Simulation summary

With MACE-MPA-0 (machine-learned potential), we obtain for HfZr2Nb2N5 (space group R3m, rhombohedral) a Voigt–Reuss–Hill shear modulus of 106.6 GPa, a Young's modulus E in the Hill approximation of 283.7 GPa, an elastic modulus C11 of 409.6 GPa, an elastic modulus C12 of 194.9 GPa, an elastic modulus C13 of 227.8 GPa and an elastic modulus C33 of 393.1 GPa.
Calculations on Sc6GaAlC2 (space group P4/mmm) with PET-OMat-S (machine-learned potential) yield a Voigt–Reuss–Hill shear modulus of 81.42 GPa, a Young's modulus E in the Hill approximation of 191.3 GPa, an elastic modulus C11 of 213.2 GPa, an elastic modulus C12 of 40.23 GPa, an elastic modulus C13 of 40.17 GPa and an elastic modulus C33 of 214.1 GPa.
With MACE-MPA-0 (machine-learned potential), we obtain for Bi2SbTe2S (space group P-3m1, trigonal) a Voigt–Reuss–Hill shear modulus of 11.67 GPa, a Young's modulus E in the Hill approximation of 32.50 GPa, an elastic modulus C11 of 74.56 GPa, an elastic modulus C12 of 42.05 GPa, an elastic modulus C13 of 46.49 GPa and an elastic modulus C33 of 49.31 GPa.
Calculations on Cd3SSeTe (space group P3m1, trigonal) with Stillinger-Weber (force field) yield a Voigt–Reuss–Hill shear modulus of 27.52 GPa, a Young's modulus E in the Hill approximation of 69.78 GPa, an elastic modulus C11 of 86.02 GPa, an elastic modulus C12 of 31.08 GPa, an elastic modulus C13 of 30.03 GPa and an elastic modulus C33 of 96.77 GPa.
Calculations on Zr2SiN4 (space group Imma) with MACE-MPA-0 (machine-learned potential) yield a Voigt–Reuss–Hill shear modulus of 70.92 GPa, a Young's modulus E in the Hill approximation of 188.3 GPa, a ν (Hill average) of 0.328, a polycrystalline longitudinal sound velocity of 7.247 km s⁻¹, a polycrystalline transverse sound velocity of 3.668 km s⁻¹ and a Debye temperature (elastic) of 534.8 K.
With SevenNet-0 (machine-learned potential), we obtain for Zr6PdZn (space group Pm-3, cubic) a Voigt–Reuss–Hill shear modulus of 16.09 GPa, a Young's modulus E in the Hill approximation of 45.77 GPa, an elastic modulus C11 of 124.7 GPa, an elastic modulus C12 of 85.07 GPa and an elastic modulus C44 of 13.99 GPa.
In experiments on MgSiO3 (orthorhombic perovskite, Pnma), the shear modulus is 184 GPa. In experiments on MgSiO3 (phase not stated), the Young's modulus is 90 GPa (ceramic). With PBE, we obtain for MgSiO3 (space group R32, rhombohedral) a Voigt–Reuss–Hill shear modulus of 121.2 GPa, a Young's modulus E in the Hill approximation of 303.1 GPa, an elastic modulus C11 of 358.1 GPa, an elastic modulus C12 of 144.1 GPa and an elastic modulus C13 of 95.66 GPa.
With MACE-MPA-0 (machine-learned potential), we obtain for K5Sr2P3 (space group Fmmm, orthorhombic) a Voigt–Reuss–Hill shear modulus of 12.95 GPa, a Young's modulus E in the Hill approximation of 32.27 GPa, an elastic modulus C11 of 39.77 GPa, an elastic modulus C12 of 17.69 GPa, an elastic modulus C13 of 11.04 GPa and an elastic modulus C33 of 33.44 GPa.
With PET-OMAD-S (machine-learned potential), we obtain for Pt3Cd3In2 (space group Pmm2, orthorhombic) a Voigt–Reuss–Hill shear modulus of 27.05 GPa and a Young's modulus E in the Hill approximation of 75.48 GPa.
Experimentally, ZnO (P63mc) has a shear modulus of 45.6 GPa (polycrystal, 298 K). Experimentally, ZnO (hexagonal, P63mc) has a Young's modulus of 122 GPa (polycrystal, 293 K). Experimentally, ZnO (zincite, P63mc) has a Poisson's ratio of 0.357. Calculations on B3 ZnO with MACE-MPA-0 (machine-learned potential) yield a Voigt–Reuss–Hill shear modulus of 41.40 GPa, a Young's modulus E in the Hill approximation of 112.2 GPa, an elastic modulus C11 of 157.7 GPa, an elastic modulus C12 of 115.2 GPa, an elastic modulus C44 of 64.56 GPa and a ν (Hill average) of 0.355.
Calculations on In5AlSb4As2 (space group Cm, monoclinic) with PET-OMAD-S (machine-learned potential) yield a Voigt–Reuss–Hill shear modulus of 21.09 GPa, a Young's modulus E in the Hill approximation of 54.81 GPa, a ν (Hill average) of 0.299, a theoretical Vickers hardness (H_v, empirical model) of 3.185 GPa, a polycrystalline longitudinal sound velocity of 3.670 km s⁻¹ and a polycrystalline transverse sound velocity of 1.965 km s⁻¹.
With MACE-MPA-0 (machine-learned potential), we obtain for PdPt3O3Te (space group Pm, monoclinic) (remark: doubtful: it relaxed to a cell whose proportions differ from the given one's by over 8%) a Voigt–Reuss–Hill shear modulus of 17.12 GPa and a Young's modulus E in the Hill approximation of 47.55 GPa.
Calculations on CaZn3O4 (space group C2/m, monoclinic) with rigid-ion Morse (force field) yield a Voigt–Reuss–Hill shear modulus of 67.38 GPa, a Young's modulus E in the Hill approximation of 171.7 GPa, a ν (Hill average) of 0.274, a polycrystalline longitudinal sound velocity of 5.994 km s⁻¹, a polycrystalline transverse sound velocity of 3.343 km s⁻¹ and a Debye temperature (elastic) of 508.7 K.
Calculations on MgS (space group F-43m) with LDA yield a Voigt–Reuss–Hill shear modulus of 17.46 GPa, a Young's modulus E in the Hill approximation of 47.63 GPa, an elastic modulus C11 of 70.92 GPa, an elastic modulus C12 of 52.13 GPa and an elastic modulus C44 of 26.41 GPa.
With SevenNet-l3i5 (machine-learned potential), we obtain for TiHfC2 (space group P3m1, trigonal) a Voigt–Reuss–Hill shear modulus of 65.94 GPa, a Young's modulus E in the Hill approximation of 176.7 GPa and a ν (Hill average) of 0.340.
Calculations on Ca2ZrTiO6 (space group P4/mmm, tetragonal) (cell parameters taken from Sr2ZrTiO6) with PBE yield a Voigt–Reuss–Hill shear modulus of 84.49 GPa, a Young's modulus E in the Hill approximation of 211.5 GPa, an elastic modulus C11 of 252.1 GPa, an elastic modulus C12 of 104.7 GPa and an elastic modulus C13 of 71.63 GPa.
Calculations on TiTaSi2 (space group Pmm2, orthorhombic) with PET-MAD-S 1.6 (machine-learned potential) yield a Voigt–Reuss–Hill shear modulus of 75.27 GPa and a Young's modulus E in the Hill approximation of 192.6 GPa.
Calculations on AuPdNi2 (space group I-4m2) with EAM (force field) yield a Voigt–Reuss–Hill shear modulus of 36.05 GPa, a Young's modulus E in the Hill approximation of 99.77 GPa, an elastic modulus C11 of 163.1 GPa, an elastic modulus C12 of 138.2 GPa, an elastic modulus C13 of 128.0 GPa and an elastic modulus C33 of 175.7 GPa.
With PET-MAD-S 1.6 (machine-learned potential), we obtain for Ti2ZrN3 (space group P2/m, monoclinic) a Voigt–Reuss–Hill shear modulus of 145.8 GPa, a Young's modulus E in the Hill approximation of 364.3 GPa, a ν (Hill average) of 0.249, a polycrystalline longitudinal sound velocity of 8.497 km s⁻¹, a polycrystalline transverse sound velocity of 4.912 km s⁻¹ and a Debye temperature (elastic) of 741.7 K.
With SevenNet-l3i5 (machine-learned potential), we obtain for K2Ge2CS (space group P3m1, trigonal) a Voigt–Reuss–Hill shear modulus of 24.83 GPa, a Young's modulus E in the Hill approximation of 61.43 GPa, an elastic modulus C11 of 82.51 GPa, an elastic modulus C12 of 24.72 GPa, an elastic modulus C13 of 13.24 GPa and an elastic modulus C33 of 83.52 GPa.
With MACE-MPA-0 (machine-learned potential), we obtain for RhCo (space group P-6m2, hexagonal) a Voigt–Reuss–Hill shear modulus of 116.7 GPa, a Young's modulus E in the Hill approximation of 298.7 GPa, an elastic modulus C11 of 406.7 GPa, an elastic modulus C12 of 157.3 GPa, an elastic modulus C13 of 125.9 GPa and an elastic modulus C33 of 406.1 GPa.
With EAM (force field), we obtain for Ti3Mo3Cu7 (space group R3m, rhombohedral) a Voigt–Reuss–Hill shear modulus of 56.85 GPa, a Young's modulus E in the Hill approximation of 150.4 GPa, an elastic modulus C11 of 242.0 GPa, an elastic modulus C12 of 108.7 GPa, an elastic modulus C13 of 87.18 GPa and an elastic modulus C33 of 225.9 GPa.
With r²SCAN, we obtain for In2GaAlSe6 (space group P-6m2) a Voigt–Reuss–Hill shear modulus of 23.70 GPa, a Young's modulus E in the Hill approximation of 63.53 GPa, an elastic modulus C11 of 93.33 GPa, an elastic modulus C12 of 68.71 GPa, an elastic modulus C13 of 37.49 GPa and an elastic modulus C33 of 122.5 GPa.
Measurements on Te (P3121) find a shear modulus of 16 GPa (trigonal), a Young's modulus of 41.2 GPa (291 K), a C11 of 33 GPa (single crystal), a C12 of 8.6 GPa (trigonal, single crystal, constant electric field), a C13 of 25 GPa (single crystal, 295 K, sound velocity) and a C33 of 72.2 GPa (trigonal, adiabatic). With PBEsol, we obtain for trigonal Te (space group P3121) (remark: doubtful) a Voigt–Reuss–Hill shear modulus of 24.64 GPa, a Young's modulus E in the Hill approximation of 60.87 GPa, an elastic modulus C11 of 57.26 GPa, an elastic modulus C12 of 13.75 GPa, an elastic modulus C13 of 34.85 GPa and an elastic modulus C33 of 88.93 GPa.